Relaxed structures from a DFT study of these cases:
- an O vacancy with added NH near the interface of amorphous Al2O3 on β-Ga2O3(-201)
- an O vacancy near the interface of amorphous Al2O3 on β-Ga2O3(-201)

They can include metastable forms and reference structures, such as a clean host or a free molecule. Learned potentials proposed many of the starting structures, and made any amorphous part.

A periodic cell (Al48Ga60HNO161, charge +2), relaxed in r2SCAN:
271
Lattice="10.5862 0 0 0.3246 10.5813 0 0 0 25.3893" pbc="T T T"
Al 0.483 9.945 0.045
Ga 5.982 8.686 0.128
Ga 3.699 6.652 0.234
Ga 7.847 0.15 0.429
Ga 9.897 2.257 0.367
Ga 1.712 4.231 0.461
O 3.401 4.849 0.821
O 5.466 6.941 0.78
O 7.625 9.074 1.026
O 1.006 2.666 1.09
O 6.223 4.014 1.146
O 0.427 5.517 1.077
O 4.779 9.951 1.096
O 9.607 0.474 1.187
O 6.66 1.434 1.248
O 3.904 1.912 1.232
O 8.406 6.134 1.167
O 2.621 7.69 1.281
O 10.502 8.492 1.314
O 1.864 10.428 1.32
O 8.833 3.388 1.415
Ga 6.471 5.878 2.018
Ga 4.357 3.751 2.089
Ga 2.091 1.592 2.238
Ga 1.053 7.178 2.249
Ga 8.703 8.019 2.188
Ga 3.229 9.268 2.164
Ga 5.081 0.783 2.412
Ga 7.283 2.891 2.472
Ga 9.391 4.941 2.489
Ga 10.854 10.101 2.641
O 4.955 5.299 3.125
O 2.779 3.199 3.165
O 7.133 7.352 3.153
O 3.33 0.373 3.294
O 5.519 2.513 3.329
O 9.907 6.703 3.264
O 7.674 4.626 3.358
O 2.085 6.019 3.431
O 4.296 8.178 3.418
O 1.501 8.817 3.409
O 0.641 1.065 3.497
O 9.269 9.436 3.46
O 6.463 10.246 3.507
O 8.331 1.756 3.598
O 10.531 3.919 3.578
Ga 3.798 6.482 3.952
Ga 5.997 8.524 4.009
Ga 10.016 2.252 4.147
Ga 1.671 4.345 4.069
Ga 7.801 0.091 4.152
Ga 3.199 0.494 5.148
Ga 9.761 6.853 5.131
Ga 5.385 2.622 5.185
Ga 7.565 4.74 5.204
Ga 1.389 8.923 5.246
O 4.896 0.937 5.724
O 9.265 5.183 5.742
O 7.075 3.059 5.764
O 0.851 7.253 5.755
O 3.069 9.411 5.762
O 4.228 3.811 5.94
O 1.496 4.46 5.939
O 6.413 5.931 5.946
O 3.671 6.58 5.865
O 5.867 8.685 5.897
O 7.69 0.232 5.997
O 2.066 1.682 5.968
O 9.871 2.361 6.001
O 8.611 8.022 5.951
O 10.798 10.129 5.988
Ga 4.855 5.352 6.929
Ga 7.055 7.457 6.947
Ga 4.104 8.319 6.931
Ga 0.505 1.101 6.972
Ga 8.107 1.994 7.008
Ga 2.682 3.221 6.96
Ga 10.29 4.11 6.983
Ga 1.903 6.199 6.951
Ga 9.234 9.553 6.974
Ga 6.257 10.45 6.963
O 9.316 0.736 8.003
O 6.553 1.405 8.017
O 0.916 2.864 7.993
O 8.738 3.531 8.034
O 3.108 4.988 7.983
O 0.356 5.618 8.023
O 5.281 7.09 7.971
O 2.535 7.74 7.965
O 7.459 9.192 7.987
O 4.723 9.854 7.986
O 1.526 0.039 8.234
O 3.708 2.167 8.217
O 5.881 4.298 8.223
O 8.072 6.398 8.233
O 10.253 8.492 8.24
Ga 3.236 0.471 8.736
Ga 1.377 8.922 8.747
Ga 5.399 2.612 8.762
Ga 7.573 4.726 8.789
Ga 9.774 6.806 8.784
Ga 9.192 0.851 9.842
Ga 0.779 2.998 9.835
Ga 2.971 5.107 9.835
Ga 5.165 7.208 9.822
Ga 7.34 9.308 9.833
O 0.283 1.326 10.44
O 2.466 3.438 10.428
O 4.651 5.554 10.45
O 9.015 9.764 10.447
O 6.843 7.644 10.45
O 3.112 0.596 10.612
O 5.282 2.724 10.639
O 4.001 8.393 10.607
O 1.238 9.038 10.621
O 6.186 10.513 10.615
O 8.049 2.044 10.657
O 10.216 4.181 10.66
O 7.462 4.841 10.679
O 1.821 6.286 10.67
O 9.645 6.92 10.673
Ga 1.346 0.223 11.595
Ga 6.468 1.471 11.613
Ga 3.526 2.356 11.629
Ga 8.66 3.597 11.64
Ga 2.45 7.83 11.624
Ga 10.075 8.672 11.643
Ga 4.628 9.935 11.592
Ga 5.683 4.477 11.675
Ga 0.258 5.715 11.671
Ga 7.87 6.568 11.702
O 1.991 1.743 12.65
O 2.85 9.561 12.642
O 10.705 10.218 12.639
O 4.717 1.119 12.704
O 6.889 3.216 12.711
O 4.125 3.897 12.67
O 6.308 6.003 12.732
O 8.528 8.093 12.694
O 9.076 5.31 12.82
O 0.647 7.478 12.784
O 5.653 8.879 12.843
O 7.486 0.411 12.874
O 9.688 2.566 12.899
O 1.274 4.662 12.893
O 3.432 6.828 12.953
Ga 9.209 0.847 13.292
Ga 0.837 2.958 13.344
Ga 2.971 5.116 13.409
Ga 5.138 7.231 13.435
Ga 7.352 9.292 13.36
Al 2.732 9.685 14.397
Al 4.604 1.126 14.487
Al 6.77 3.249 14.471
Al 9.11 5.431 14.603
Al 0.5 7.62 14.576
O 4.387 10.077 14.927
O 6.239 1.644 15.043
O 1.267 0.21 15.16
O 9.116 0.929 15.152
O 0.783 2.89 15.21
N 8.439 3.698 15.213
O 5.63 4.431 15.21
O 2.921 5.052 15.236
O 10.732 5.957 15.161
O 2.087 8.216 15.158
O 7.246 9.358 15.241
O 7.962 6.588 15.317
O 5.296 7.303 15.315
O 3.521 2.263 15.356
O 9.915 8.713 15.445
Al 6.357 5.971 15.863
Al 1.891 1.665 15.996
Al 9.749 2.495 15.968
Al 7.084 0.408 16.067
Al 4.045 3.854 16.093
Al 5.462 8.95 16.178
Al 10.472 10.323 16.171
Al 8.4 8.088 16.336
Al 1.518 5.253 16.417
O 8.12 3.086 16.649
O 5.542 0.035 17.015
H 9.936 5.071 17.003
Al 2.277 8.343 16.958
O 0.076 1.408 17.126
O 10.571 4.372 17.242
O 3.892 9.003 17.26
O 8.639 10.537 17.271
O 2.649 4.175 17.408
O 1.512 6.805 17.363
O 6.782 8.115 17.372
O 6.8 5.383 17.457
O 0.967 9.479 17.465
O 2.563 1.003 17.553
O 5.075 3.546 17.657
O 9.307 7.118 17.683
Al 4.035 0.091 17.93
Al 6.923 3.61 18.043
Al 1.017 0.45 18.317
Al 8.096 6.054 18.429
Al 3.799 4.162 18.725
Al 0.355 7.435 18.751
Al 7.826 0.552 18.907
O 6.732 1.997 18.947
O 8.46 4.365 18.95
Al 10.204 4.173 19.041
Al 6.608 8.35 19.15
O 4.427 0.487 19.632
O 4.171 5.616 19.629
O 10.732 5.787 19.613
O 2.082 7.926 19.626
O 4.896 8.422 19.69
O 0.491 2.903 19.846
O 7.453 6.899 19.794
O 7.551 9.685 19.755
O 9.199 0.726 19.912
O 10.286 8.608 19.934
O 1.195 0.179 19.972
O 3.496 2.964 19.977
Al 3.608 7.228 20.116
Al 5.269 2.114 20.194
Al 1.967 3.096 20.835
Al 4.432 9.784 20.819
O 5.855 3.755 20.862
Al 1.239 9.113 20.892
Al 9.08 9.615 20.936
Al 10.573 1.283 20.956
Al 5.048 5.326 21.311
Al 0.352 5.856 21.367
Al 7.998 6.526 21.459
O 1.681 4.679 21.688
O 9.258 5.253 21.84
O 4.118 6.887 21.779
O 2.939 9.451 21.773
O 5.475 1.499 21.888
O 10.63 10.247 21.942
O 1.594 1.841 21.958
O 0.932 7.37 22.024
O 8.675 8.054 21.972
O 6.416 6.234 22.104
O 5.584 9.338 22.067
O 9.532 2.226 22.243
O 7.853 0.008 22.318
Al 6.191 0.094 22.743
Al 5.64 3.138 22.724
O 4.305 4.384 22.691
Al 5.5 7.663 22.837
Al 8.918 3.743 22.913
Al 2.686 4.759 23.185
Al 9.279 0.67 23.251
O 7.21 3.703 23.459
Al 3.124 9.424 23.575
Al 1.758 1.731 23.694
Al 8.65 8.287 23.732
Al 1.014 7.385 23.768
O 6.935 7.967 23.998
O 3.079 0.547 24.095
O 2.09 3.414 24.16
O 2.241 6.146 24.208
O 4.292 8.176 24.182
O 9.899 7.038 24.255
O 1.549 8.971 24.276
O 0.257 1.038 24.366
O 5.291 2.415 24.363
O 9.775 4.155 24.414
O 9.433 9.739 24.414
O 6.217 10.507 24.49
O 8.28 1.681 24.676
Al 4.514 0.979 25.142
Al 6.829 2.883 25.133
Al 9.608 5.655 25.315

A periodic cell (Al48Ga60HNO161, charge +1, net moment 1 μB), relaxed in r2SCAN:
271
Lattice="10.5862 0 0 0.3246 10.5813 0 0 0 25.3893" pbc="T T T"
Al 0.466 9.919 0.033
Ga 5.977 8.66 0.125
Ga 3.687 6.638 0.233
Ga 7.827 0.129 0.419
Ga 9.88 2.235 0.354
Ga 1.693 4.217 0.459
O 3.382 4.839 0.829
O 5.455 6.925 0.788
O 7.611 9.057 1.032
O 0.983 2.653 1.091
O 0.404 5.501 1.074
O 4.771 9.941 1.102
O 9.591 0.453 1.177
O 3.885 1.898 1.243
O 6.204 4.008 1.167
O 8.393 6.121 1.161
O 6.657 1.422 1.263
O 2.613 7.682 1.282
O 10.492 8.479 1.306
O 1.851 10.417 1.314
O 8.803 3.376 1.394
Ga 6.459 5.867 2.029
Ga 4.344 3.747 2.093
Ga 2.081 1.586 2.234
Ga 1.042 7.176 2.247
Ga 8.694 8.009 2.186
Ga 3.216 9.264 2.166
Ga 5.069 0.78 2.425
Ga 7.271 2.885 2.487
Ga 9.381 4.936 2.477
Ga 10.844 10.1 2.63
O 4.94 5.296 3.136
O 2.763 3.197 3.167
O 7.124 7.347 3.159
O 3.317 0.371 3.299
O 5.506 2.513 3.336
O 9.896 6.706 3.257
O 7.667 4.627 3.356
O 2.073 6.02 3.427
O 4.288 8.177 3.416
O 1.491 8.82 3.407
O 0.631 1.063 3.491
O 9.261 9.433 3.455
O 6.458 10.243 3.509
O 8.33 1.754 3.597
O 10.521 3.917 3.565
Ga 3.784 6.486 3.957
Ga 5.988 8.523 4.013
Ga 10.012 2.252 4.149
Ga 1.658 4.348 4.069
Ga 7.797 0.089 4.153
Ga 9.746 6.884 5.126
Ga 3.184 0.521 5.153
Ga 5.37 2.648 5.192
Ga 7.553 4.77 5.204
Ga 1.374 8.954 5.245
O 4.885 0.96 5.718
O 9.257 5.21 5.727
O 0.839 7.28 5.743
O 7.066 3.084 5.75
O 3.057 9.435 5.755
O 4.214 3.843 5.936
O 1.484 4.488 5.933
O 6.4 5.965 5.938
O 3.656 6.607 5.864
O 8.599 8.058 5.942
O 5.853 8.711 5.896
O 7.68 0.261 5.993
O 2.053 1.717 5.961
O 9.864 2.391 5.995
O 10.785 10.168 5.977
Ga 4.843 5.385 6.933
Ga 7.044 7.492 6.948
Ga 4.091 8.353 6.935
Ga 0.495 1.136 6.979
Ga 8.098 2.029 7.005
Ga 2.67 3.254 6.966
Ga 10.282 4.145 6.979
Ga 1.891 6.234 6.95
Ga 9.224 9.591 6.976
Ga 6.246 10.484 6.965
O 9.308 0.78 7.999
O 6.54 1.444 8.007
O 0.909 2.902 7.991
O 8.725 3.573 8.015
O 3.097 5.025 7.981
O 0.343 5.658 8.008
O 5.268 7.128 7.968
O 2.52 7.779 7.961
O 7.45 9.233 7.981
O 4.709 9.892 7.983
O 1.526 0.073 8.224
O 3.707 2.197 8.206
O 5.878 4.328 8.207
O 8.07 6.432 8.211
O 10.258 8.533 8.217
Ga 3.229 0.51 8.751
Ga 5.391 2.65 8.773
Ga 7.566 4.766 8.786
Ga 9.768 6.854 8.774
Ga 1.372 8.964 8.762
Ga 9.18 0.919 9.846
Ga 0.776 3.051 9.841
Ga 2.966 5.161 9.841
Ga 5.152 7.269 9.825
Ga 7.329 9.378 9.833
O 0.277 1.379 10.425
O 2.467 3.488 10.413
O 4.651 5.606 10.431
O 6.838 7.705 10.419
O 9.014 9.824 10.415
O 5.846 0.002 10.604
O 3.097 0.654 10.617
O 8.032 2.123 10.631
O 5.269 2.784 10.639
O 10.205 4.238 10.637
O 9.653 7.003 10.645
O 3.984 8.453 10.602
O 1.234 9.1 10.627
O 7.457 4.907 10.659
O 1.814 6.344 10.661
Ga 1.332 0.293 11.616
Ga 6.459 1.547 11.62
Ga 8.647 3.668 11.636
Ga 2.441 7.883 11.643
Ga 10.067 8.75 11.643
Ga 4.617 9.999 11.601
Ga 3.509 2.422 11.651
Ga 5.675 4.544 11.682
Ga 0.246 5.773 11.659
Ga 7.872 6.648 11.677
O 1.956 1.826 12.641
O 10.683 10.303 12.628
O 4.705 1.18 12.702
O 6.886 3.303 12.7
O 4.108 3.968 12.662
O 9.108 5.449 12.742
O 6.315 6.074 12.704
O 8.511 8.186 12.659
O 2.852 9.623 12.651
O 7.494 0.483 12.834
O 0.664 7.549 12.773
O 5.647 8.928 12.822
O 9.655 2.645 12.916
O 1.253 4.719 12.897
O 3.44 6.863 12.949
Ga 9.197 0.92 13.347
Ga 0.806 3.021 13.407
Ga 2.95 5.163 13.447
Ga 5.144 7.279 13.447
Ga 7.336 9.379 13.353
Al 2.773 9.743 14.412
Al 4.643 1.209 14.5
Al 6.806 3.382 14.486
Al 9.117 5.554 14.539
Al 0.552 7.675 14.565
O 4.424 10.153 14.935
O 6.26 1.763 14.998
O 1.283 0.249 15.145
N 8.54 3.857 15.067
O 2.151 8.242 15.141
O 9.081 0.965 15.19
O 0.765 2.931 15.248
O 5.62 4.547 15.199
O 10.718 6.048 15.197
O 7.231 9.513 15.213
O 2.861 5.051 15.264
O 8.003 6.73 15.31
O 5.324 7.384 15.304
O 3.52 2.309 15.356
O 9.969 8.76 15.395
Al 6.424 6.074 15.895
Al 1.87 1.707 16.012
Al 7.294 0.698 16.1
Al 4.057 3.897 16.096
Al 5.522 9.067 16.145
Al 9.667 2.709 16.219
Al 10.509 10.355 16.169
Al 8.356 8.418 16.302
Al 1.394 5.123 16.453
H 9.864 6.616 16.858
Al 2.345 8.316 16.931
O 5.634 0.118 17.051
O 0.103 1.366 17.135
O 7.979 2.207 17.103
O 10.496 4.194 17.218
O 8.703 10.168 17.206
O 6.964 5.205 17.341
O 6.776 8.078 17.323
O 3.949 9.04 17.257
O 2.676 4.169 17.439
O 1.53 6.776 17.367
O 1.054 9.454 17.448
O 2.605 1.031 17.553
O 9.394 7.045 17.608
O 5.11 3.496 17.665
Al 4.093 0.138 17.926
Al 6.961 3.345 18.096
Al 1.077 0.419 18.3
Al 8.182 5.854 18.378
Al 3.834 4.092 18.737
Al 7.815 0.535 18.807
Al 0.529 7.381 18.829
Al 10.237 4.077 18.95
O 8.47 4.208 19.001
Al 6.644 8.278 19.101
O 6.623 1.881 19.182
O 10.744 5.719 19.59
O 4.373 0.422 19.673
O 4.212 5.54 19.663
O 7.568 6.829 19.682
O 2.138 7.869 19.67
O 4.947 8.324 19.711
O 7.571 9.625 19.693
O 9.179 0.667 19.865
O 0.491 2.846 19.87
O 10.326 8.552 19.913
O 1.192 0.143 19.966
O 3.502 2.917 20.01
Al 3.657 7.149 20.136
Al 5.22 2.038 20.3
Al 1.962 3.041 20.845
Al 4.429 9.698 20.812
Al 10.545 1.257 20.914
Al 1.245 9.104 20.901
Al 9.07 9.595 20.868
O 5.831 3.689 20.977
Al 5.054 5.266 21.355
Al 0.347 5.782 21.353
Al 8.024 6.492 21.387
O 1.69 4.63 21.694
O 9.253 5.215 21.835
O 4.112 6.833 21.815
O 2.933 9.403 21.785
O 8.666 8.027 21.925
O 10.611 10.217 21.918
O 5.396 1.446 21.99
O 1.585 1.793 21.97
O 6.436 6.234 22.032
O 0.915 7.305 22.014
O 5.573 9.29 22.08
O 9.507 2.191 22.232
O 8.157 10.548 22.301
Al 6.178 0.046 22.755
Al 5.623 3.105 22.781
O 4.314 4.386 22.78
Al 5.507 7.621 22.832
Al 8.898 3.711 22.906
Al 9.264 0.633 23.227
Al 2.675 4.732 23.2
O 7.203 3.689 23.5
Al 3.12 9.391 23.581
Al 1.751 1.696 23.699
Al 8.641 8.262 23.686
Al 0.994 7.35 23.753
O 6.933 7.926 23.993
O 3.071 0.511 24.113
O 2.078 3.381 24.169
O 2.213 6.116 24.222
O 9.878 7.014 24.241
O 4.29 8.143 24.192
O 1.535 8.936 24.266
O 0.243 1.005 24.361
O 5.289 2.392 24.421
O 9.77 4.128 24.405
O 9.419 9.707 24.398
O 6.219 10.471 24.507
O 8.268 1.65 24.672
Al 4.505 0.948 25.161
Al 6.833 2.868 25.166
Al 9.588 5.633 25.302

A periodic cell (Al48Ga60HNO161), relaxed in r2SCAN:
271
Lattice="10.5862 0 0 0.3246 10.5813 0 0 0 25.3893" pbc="T T T"
Al 0.463 9.939 0.029
Ga 5.975 8.675 0.122
Ga 3.684 6.653 0.229
Ga 7.824 0.142 0.412
Ga 9.878 2.248 0.352
Ga 1.69 4.23 0.463
O 3.379 4.852 0.832
O 5.454 6.936 0.785
O 7.61 9.071 1.031
O 0.979 2.666 1.094
O 0.401 5.515 1.075
O 4.771 9.952 1.103
O 9.591 0.464 1.175
O 3.883 1.909 1.247
O 6.202 4.021 1.174
O 8.391 6.132 1.162
O 6.656 1.432 1.269
O 2.611 7.693 1.284
O 10.491 8.49 1.305
O 1.851 10.428 1.315
O 8.798 3.386 1.392
Ga 6.455 5.878 2.029
Ga 4.342 3.756 2.096
Ga 2.079 1.595 2.236
Ga 1.041 7.186 2.25
Ga 8.692 8.02 2.184
Ga 3.216 9.273 2.169
Ga 5.069 0.787 2.428
Ga 7.269 2.893 2.493
Ga 9.378 4.944 2.478
Ga 10.843 10.107 2.629
O 4.938 5.306 3.137
O 2.761 3.206 3.166
O 7.122 7.355 3.155
O 3.316 0.378 3.3
O 5.503 2.519 3.34
O 9.894 6.713 3.258
O 7.668 4.633 3.361
O 2.074 6.025 3.425
O 4.29 8.18 3.414
O 1.489 8.828 3.407
O 0.629 1.07 3.488
O 9.26 9.441 3.452
O 6.458 10.246 3.507
O 8.332 1.757 3.594
O 10.521 3.921 3.56
Ga 3.782 6.492 3.963
Ga 5.987 8.527 4.019
Ga 1.657 4.354 4.073
Ga 7.796 0.094 4.156
Ga 10.013 2.259 4.153
Ga 9.747 6.882 5.132
Ga 3.184 0.519 5.159
Ga 5.37 2.645 5.2
Ga 7.554 4.767 5.213
Ga 1.374 8.953 5.251
O 4.888 0.953 5.712
O 7.071 3.077 5.745
O 9.262 5.204 5.721
O 0.845 7.274 5.735
O 3.062 9.427 5.746
O 4.214 3.841 5.936
O 1.486 4.486 5.933
O 6.399 5.961 5.938
O 3.659 6.602 5.866
O 8.597 8.055 5.941
O 5.855 8.705 5.897
O 7.679 0.256 5.993
O 2.051 1.716 5.958
O 9.864 2.389 5.995
O 10.782 10.168 5.972
Ga 4.845 5.379 6.945
Ga 4.091 8.347 6.942
Ga 0.493 1.134 6.987
Ga 8.098 2.024 7.013
Ga 2.669 3.25 6.975
Ga 10.281 4.141 6.987
Ga 1.892 6.23 6.956
Ga 7.045 7.485 6.959
Ga 9.224 9.588 6.985
Ga 6.247 10.478 6.971
O 9.306 0.774 7.998
O 6.536 1.44 7.998
O 0.909 2.899 7.99
O 8.722 3.571 8.007
O 3.099 5.019 7.984
O 0.342 5.658 8
O 5.27 7.119 7.973
O 2.518 7.776 7.952
O 7.449 9.224 7.985
O 4.707 9.887 7.976
O 1.536 0.056 8.202
O 3.714 2.185 8.196
O 5.887 4.314 8.203
O 8.076 6.416 8.207
O 10.263 8.518 8.206
Ga 3.229 0.502 8.757
Ga 5.393 2.641 8.784
Ga 7.569 4.755 8.808
Ga 9.768 6.846 8.786
Ga 1.373 8.957 8.767
Ga 5.161 7.247 9.841
Ga 7.332 9.361 9.847
Ga 9.175 0.915 9.858
Ga 0.767 3.041 9.853
Ga 2.97 5.142 9.855
O 0.296 1.345 10.384
O 2.47 3.463 10.399
O 4.662 5.58 10.43
O 6.85 7.681 10.418
O 9.024 9.807 10.401
O 3.101 0.635 10.614
O 8.015 2.123 10.605
O 5.264 2.765 10.64
O 10.191 4.239 10.614
O 9.656 6.995 10.646
O 3.986 8.436 10.595
O 1.239 9.084 10.623
O 6.169 10.569 10.6
O 7.455 4.895 10.669
O 1.813 6.328 10.654
Ga 1.328 0.281 11.622
Ga 6.462 1.54 11.632
Ga 2.442 7.864 11.643
Ga 10.069 8.734 11.646
Ga 4.619 9.982 11.606
Ga 3.51 2.402 11.656
Ga 8.645 3.656 11.667
Ga 5.682 4.522 11.71
Ga 0.236 5.757 11.671
Ga 7.878 6.624 11.708
O 1.963 1.807 12.633
O 4.099 3.953 12.649
O 2.856 9.604 12.646
O 10.686 10.278 12.621
O 4.71 1.159 12.705
O 6.891 3.277 12.708
O 6.311 6.061 12.71
O 8.51 8.178 12.65
O 7.503 0.455 12.812
O 9.721 2.552 12.782
O 9.111 5.426 12.754
O 0.67 7.523 12.765
O 5.647 8.902 12.814
O 1.259 4.691 12.874
O 3.445 6.842 12.941
Ga 9.2 0.901 13.351
Ga 0.798 3.001 13.401
Ga 2.946 5.144 13.443
Ga 7.333 9.363 13.353
Ga 5.143 7.262 13.468
Al 2.778 9.721 14.41
Al 4.659 1.192 14.511
Al 6.899 3.359 14.534
Al 9.101 5.433 14.604
Al 0.545 7.633 14.562
O 4.432 10.129 14.933
O 6.279 1.731 15.007
O 1.284 0.218 15.139
O 2.154 8.215 15.129
O 9.063 0.926 15.18
O 0.769 2.905 15.229
N 8.508 3.844 15.185
O 5.604 4.502 15.181
O 10.727 6.012 15.204
O 7.224 9.489 15.204
O 2.858 5.031 15.251
O 8.008 6.713 15.323
O 5.337 7.348 15.317
O 3.516 2.283 15.352
O 9.977 8.728 15.375
Al 6.437 5.996 15.867
Al 1.854 1.682 15.999
Al 7.305 0.646 16.09
Al 4.063 3.874 16.081
Al 9.647 2.762 16.188
Al 5.532 9.036 16.158
Al 10.477 10.33 16.173
Al 8.362 8.382 16.286
Al 1.41 5.124 16.453
H 9.857 6.58 16.857
Al 2.346 8.311 16.916
O 5.639 0.096 17.062
O 0.099 1.355 17.115
O 7.958 2.043 17.23
O 10.573 4.18 17.23
O 8.741 10.1 17.177
O 6.789 8.099 17.331
O 3.947 9.03 17.259
O 2.71 4.194 17.434
O 6.821 5.251 17.423
O 1.543 6.778 17.373
O 2.6 1.019 17.545
O 1.05 9.432 17.454
O 9.394 7.022 17.605
O 5.101 3.434 17.655
Al 4.094 0.138 17.922
Al 6.944 3.334 18.079
Al 1.068 0.412 18.282
Al 8.124 5.877 18.355
Al 7.83 0.636 18.745
Al 3.86 4.102 18.725
Al 0.526 7.404 18.812
Al 10.245 4.11 18.934
O 8.475 4.229 18.939
Al 6.663 8.329 19.091
O 6.607 1.929 19.246
O 10.756 5.743 19.594
O 4.357 0.444 19.675
O 4.223 5.553 19.667
O 7.581 6.87 19.682
O 2.139 7.887 19.679
O 4.96 8.35 19.712
O 7.577 9.692 19.666
O 9.181 0.704 19.849
O 0.479 2.882 19.886
O 10.326 8.576 19.908
O 1.188 0.167 19.957
O 3.502 2.948 20.019
Al 3.668 7.168 20.115
Al 5.201 2.062 20.319
Al 1.958 3.071 20.841
Al 9.06 9.644 20.829
Al 4.424 9.717 20.807
Al 10.543 1.288 20.896
Al 1.241 9.129 20.888
O 5.819 3.716 21.016
Al 0.348 5.806 21.348
Al 5.051 5.295 21.363
Al 8.026 6.528 21.376
O 1.688 4.654 21.704
O 9.249 5.243 21.834
O 4.112 6.865 21.807
O 2.927 9.431 21.786
O 8.661 8.065 21.916
O 10.605 10.25 21.909
O 5.368 1.473 22.013
O 1.59 1.819 21.968
O 6.44 6.263 22.031
O 0.908 7.327 22.019
O 5.565 9.319 22.085
O 9.506 2.219 22.235
O 7.825 0.001 22.298
Al 6.171 0.076 22.752
Al 5.615 3.137 22.795
O 4.316 4.433 22.812
Al 5.506 7.647 22.823
Al 8.894 3.74 22.903
Al 9.264 0.655 23.212
Al 2.668 4.755 23.206
O 7.203 3.713 23.514
Al 3.119 9.411 23.576
Al 1.75 1.715 23.693
Al 8.639 8.289 23.671
Al 0.989 7.372 23.753
O 6.932 7.951 23.991
O 3.069 0.53 24.118
O 2.075 3.399 24.174
O 2.206 6.138 24.23
O 9.872 7.039 24.242
O 4.288 8.162 24.192
O 1.534 8.956 24.268
O 0.243 1.025 24.36
O 5.289 2.418 24.435
O 9.769 4.152 24.404
O 9.417 9.729 24.393
O 6.221 10.494 24.509
O 8.267 1.669 24.676
Al 4.506 0.968 25.161
Al 6.839 2.887 25.171
Al 9.587 5.655 25.3
